DFT results

When Ba3Ge2 in P43212 is calculated with PBE+D3(BJ), the volume is 34.8 Å³ per atom.